Calculated properties

We ran HSE06 on r2SCAN geometries on an O atom (bonded to 2 In and 2 Zn; 2.62 Å from the defect) at an O vacancy holding two H (charge +2; as one H on metal and a hydroxyl; the missing O was bonded to 2 In and 1 Ga; nearest metals Ga at 1.7 Å, In at 2.1 Å, Zn at 3.2 Å, In at 3.3 Å and Zn at 3.4 Å) in amorphous In-Ga-Zn oxide (In:Ga:Zn = 5:1:6) (remark: such values missed their lab check; a learned potential made the glass; the sign means little, as η is near 1) and found that its ¹⁷O quadrupole coupling constant (C_Q) is -2.29 MHz. When the vapor-phase elimination of atomic H from MnH(CO) to give Mn(CO) is calculated with PBE0-D3(BJ)//ωB97X-D3(BJ) (remark: not checked against measurements; a ligand is only loosely held, with no true bond), the D_0 is 2.61 eV. When an O atom (bonded to 4 Hf at 2.09 to 2.26 Å; 3.6 Å into the amorphous HfO2 from the electrode's outer plane) in a stack of W(110)/a-HfO2/W(110) (+6.2 O/nm²) is calculated with r2SCAN ΔSCF (remark: atoms' shifts narrowly missed their lab check; one small model of the interface; the stack has a lower, rebuilt form; the oxide's binding energies are probably too high), the XPS binding energy of O 1s with respect to the Fermi level, calibrated to a single experimental line is 531.15 eV. We ran r2SCAN+rVV10//rev-vdW-DF2 on CH3C(CH)CH2 surface species on a Mo3Si(110) slab with silicon termination (remark: the same calculation in rev-vdW-DF2 missed its lab check) and found that its formation energy with CH4(g) and H2(g) as reference states is 3.47 eV. We ran PBEsol ΔSCF on r2SCAN+rVV10 geometries on a C atom (in C4H10Al; bonded to 2 H, C and Al, and to Ni of the surface) of reacted AlEt3 (split into C4H10Al (on Ni) and C2H5 (on Si)) on bare NiSi(010), in the setting Pnma, whose b is the shortest axis (coverage 0.89 per nm²) (remark: its lab check passed, but had no case like this; the thin slab distorts; the surface is metastable, as it has a lower form; other products may be lower) and found that its Fermi-referenced C 1s XPS binding energy calibrated to a single measured peak is 283.82 eV. We ran harmonic transition-state theory on r2SCAN+rVV10//rev-vdW-DF2 on dissociation of adsorbed C2H5 into CH3CH* and H* on Al-terminated RuAl(100) (remark: the same calculation in rev-vdW-DF2 missed its lab check on barriers) and found that its log₁₀ of the forward rate constant kf (s⁻¹) at 200 °C is -6.2, its log₁₀ of the forward rate constant kf (s⁻¹) at 300 °C is -2.9, its log₁₀ of the forward rate constant kf (s⁻¹) at 400 °C is -0.5 and its log10 of the reverse reaction rate per site in s⁻¹ at unit coverages and 300 °C is 6.1. When polar orthorhombic (Pca21) HfO2 with Gd on 6.25% of the cation sites and Nb on 6.25% of the cation sites (stress-free, one quasi-random Hf28Gd2Nb2O64 cell, uniform polarization reversal through the tetragonal structure) is calculated with r2SCAN+rVV10 (remark: not checked against measurements; probably an upper bound), the transition-state energy for polarization switching, relative to the initial polar state is 62.6 meV per formula unit. We ran DFT-r2SCAN on O vacancy near the amorphous HfO2/amorphous InGa3Zn2O8 interface (interface 2, depth 6.3 Å into a-InGa3Zn2O8, CN(Ga) = 3, CN(Zn) = 1) (remark: one site in one model; shallow levels aren't counted; a nearby site is lower; a lower state of another sort isn't counted; a lower structure may be missing) and found that its stable charge state q at EF = EV (amorphous InGa3Zn2O8) is 2 e and its defect charge state with the Fermi level at the conduction band edge of amorphous InGa3Zn2O8 is 0.00 e. When substitutional Ni on one Si site 2.5 Å below the Si-terminated (112) surface of tetragonal WSi2 is calculated with RPBE on rescaled rev-vdW-DF2 geometries (remark: the same calculation in rev-vdW-DF2 missed its lab check on pure metals; metastable, as a structure with a displaced host atom lies lower), the substitutional formation energy referenced to ferromagnetic solid Ni and to solid Si is 0.90 eV and the energy of the impurity at this site relative to the same kind of site 4.4 Å deep (negative means more stable here) is -0.50 eV. When a single Au adatom on TiN(111) with 1 ML of O occupying the sites of the next N layer is calculated with rev-vdW-DF2 (remark: the same calculation in r2SCAN+rVV10 missed its lab check on metal adatoms; the adatom is metastable, as it's lower once it enters or rearranges the surface; an idealized termination), the energy of adsorption from the free atom (negative for stable adsorption) is -0.565 eV. When interstitial Mn in 4H-SiC in P63mc (4H polytype, charge +1, no free-carrier scattering, 1e20 defects/cm³) is calculated with HSE06 (partly with r2SCAN force constants) + T-matrix and Boltzmann transport (remark: the same calculation in r2SCAN missed its lab check on dopants that give free carriers; the defect's scattering is probably a little low), the mean phonon-defect scattering rate at 2 THz (force-constant perturbation only) is 0.046 ns⁻¹, the mean phonon-defect scattering rate at 3 THz (force-constant perturbation only) is 0.24 ns⁻¹, the mean phonon-defect scattering rate at 4 THz (force-constant perturbation only) is 0.74 ns⁻¹, the mean phonon-defect scattering rate at 6 THz (force-constant perturbation only) is 4.4 ns⁻¹, the mean phonon-defect scattering rate at 8 THz (force-constant perturbation only) is 45 ns⁻¹ and the mean phonon-defect scattering rate at 12 THz (force-constant perturbation only) is 95 ns⁻¹. We ran harmonic transition-state theory on optB88-vdW//rev-vdW-DF2 on the reaction Al(CH3)2F* → Al(CH3)2* + F* on Al/Co-terminated CoAl(110) (remark: the same calculation in rev-vdW-DF2 missed its lab check on barriers) and found that its log₁₀ of the forward rate constant kf (s⁻¹) at 200 °C is 7.7, its log₁₀ of the forward rate constant kf (s⁻¹) at 300 °C is 8.7, its log₁₀ of the forward rate constant kf (s⁻¹) at 400 °C is 9.4, its log10 of the reverse reaction rate per site in s⁻¹ at unit coverages and 300 °C is 12.0 and its log10 of the probability of reaction per surface impingement from the gas at 300 °C is 0.0. When OH⁻-mediated Ge–Si bond scission in the SiGe model cluster Ge(SiH3)(OH)2-SiH3 in water (3 added explicit waters, c(etchant) = 1 mol/L, along the associative path) is calculated with LC-ωPBE-D3(BJ)/SMD//B3LYP-D4 (remark: this method missed its lab check), the relative Gibbs energy of the pre-reactive complex (25 °C, separated reactants as zero) is 15.7 kJ mol⁻¹, the ΔG‡(TS1) vs. separated reactants (Ge–O formation + H transfer, 25 °C) is 40.2 kJ mol⁻¹, the Gibbs energy change from the separated reactants to the first intermediate (adduct) at 25 °C is 35.2 kJ mol⁻¹, the ΔG(isolated reactants → transition state 2) for cleavage of the Ge–Si bond at 25 °C is 87.6 kJ mol⁻¹, the Gibbs free energy of the second intermediate (bond cleaved, new group on the central atom) relative to the separated reactants at 25 °C is 85.0 kJ mol⁻¹ and the ΔG(separated reactants → H-transfer TS3) at 25 °C is 89.6 kJ mol⁻¹. When an O atom (bonded to 3 Ga at 1.86 to 1.94 Å) (the highest in coupling of 3 such) in glassy Ga2O3 (sample 2, generated by quenching, no defect introduced) is calculated with LAK on r2SCAN geometries (remark: such values missed their lab check; a learned potential made the glass), the ¹⁷O quadrupole coupling constant (C_Q) is 5.45 MHz. When an O atom (bonded to C and Nb; one of 5 alike) of intact adsorbed Nb(OEt)5 on α-cristobalite SiO2(101) with 4.9 single silanols per nm² (coverage 0.61 per nm²) is calculated with r2SCAN on r2SCAN+rVV10 geometries, the Bader charge on O in the ground state is -1.17 e, the final-state partial charge on O from Bader analysis, including the charge of the core hole is -0.71 e, the adsorbate's uptake of Bader electrons in response to core ionisation (overstates the charge transfer) is 0.07 and the range of initial-state O 1s core-level shifts among like atoms (max − min) is 0.44 eV. When adsorbed cyclo-C(CH2CH3)CH2CH2CH2CH2CH on the (10-11) surface of ruthenium is calculated with rev-vdW-DF2 (remark: this method missed its lab check on binding energies), the harmonic Gibbs free energy of adsorption at 10 Pa and 200 °C is -0.34 eV, the harmonic Gibbs free energy of adsorption at 10 Pa and 300 °C is -0.05 eV and the harmonic Gibbs free energy of adsorption at 10 Pa and 400 °C is 0.23 eV. When Al(Me-amd)(CH3)* → Al(CH3)* + Me-amd* on Al/Ir-terminated IrAl(110) (Me-amd: N,N'-dimethylacetamidinate) is calculated with rev-vdW-DF2 (remark: this method missed its lab check; the saddle has no imaginary mode on a rigid slab), the activation energy from the adsorbed reactant is 0.22 eV. When polar Pca2₁ ZrO2 containing Y on 6.25% of cation sites together with compensating O-site vacancies on 1.56% of O sites ((111) film with εxx = εyy = -3% in the film plane, one Zr30Y2O63 SQS supercell, homogeneous reversal, former spacer layers carrying the polarization afterwards and former polar layers acting as spacers) is calculated with DFT-PBEsol (remark: the same calculation in r2SCAN+rVV10 missed its lab check; real films switch at far lower fields), the intrinsic coercive field from the maximum slope of the switching path, forward is 10.2 MV/cm and the ideal coercive field from the steepest point of the switching energy profile, backward is 6.9 MV/cm. We ran transition-state theory on r2SCAN+rVV10 on the reaction OH* + tBuCOOH → O2CtBu* + H2O (tBuCOOH = pivalic acid) on a-HfO2 slab with 6.7 surface OH per nm² (10 Pa gas pressure, 1.19 nm² cell) (remark: not checked against measurements; an upper limit; one patch of a glass that a learned potential made; other bonds change too; with estimated vibrations) and found that its Ea for desorption of the gaseous product (Arrhenius, 250 °C) is 1.17 eV, its log10 of the prefactor of desorption of the gaseous product in s⁻¹ at 250 °C is 16.1 and its common logarithm of k_des in s⁻¹ for the volatile product at 250 °C is 4.8. We ran transition-state theory on rev-vdW-DF2//r2SCAN+rVV10 on the reaction Mo(CO)6 → Mo(CO)5* + CO at a full inhibitor layer of ethanol (bound by EtOH + OH* → C2H5O* + H2O; 5.4 per nm²) on a-Al2O3 slab with 7.2 surface OH per nm² (10 Pa gas pressure, 1.11 nm² cell) (remark: not checked against measurements; a higher saddle may lie on the way; a surface atom is drawn up, over an unknown barrier; an unconfirmed saddle; one patch of a glass that a learned potential made; the slab has a lower form; with estimated vibrations) and found that its common logarithm of the net per-site reaction rate in s⁻¹ at 150 °C, competition from other reactions ignored is -30.8, its common logarithm of the net per-site reaction rate in s⁻¹ at 250 °C, competition from other reactions ignored is -25.0 and its common logarithm of the net per-site reaction rate in s⁻¹ at 350 °C, competition from other reactions ignored is -21.0. We ran DD-RSH-CAM on Mn on C's site in C in Fd-3m (remark: this method missed its lab check) and found that its most positive stable charge is 1 e and its lowest thermodynamically stable charge state is -1 e. When NH3 on GaN(0001) with F:top-Ga = 3:4 (molecularly adsorbed at 0.95 per nm²) is calculated with r2SCAN+rVV10 (remark: the slab has an unscreened polarization field; a bond of the surface opens), the shortest adsorbate–surface N–Ga distance is 1.98 Å, the shortest donor-H-to-acceptor distance in N-H···F hydrogen bonds from the adsorbate is 1.97 Å and the largest change in N-H bond length on adsorption is 0.013 Å. When delafossite palladium cobalt oxide in #166 (at the r2SCAN equilibrium geometry) is calculated with LAK, the vF (Fermi-surface average) is 6.92 ×10⁵ m/s. When hydrogen substituting for oxygen (H_O) in ZnInGaO4 (IGZO) in #160 (ordered cell, site: O (nearest neighbors 1 Ga, 3 Zn), charge state: +1, carrier scattering excluded, directional avg.) is calculated with r2SCAN + T-matrix and Boltzmann transport (remark: this method missed its lab check on dopants that give free carriers; the defect's scattering is probably a little low; the real, disordered material conducts heat much less well), the lattice thermal conductivity at 300 K for a defect concentration of 1 × 10¹⁷ cm⁻³ is 24.8 W m⁻¹ K⁻¹, the κph (T = 300 K, n_def = 1 × 10¹⁸ cm⁻³) is 24.7 W m⁻¹ K⁻¹, the κ_lat(300 K) at a defect concentration of 1×10¹⁹ cm⁻³ is 24.0 W m⁻¹ K⁻¹, the lattice thermal conductivity at 300 K for a defect concentration of 1 × 10²⁰ cm⁻³ is 20.4 W m⁻¹ K⁻¹ and the lattice part of the thermal conductivity at 300 K with 1 × 10²¹ defects per cm³ is 13.5 W m⁻¹ K⁻¹.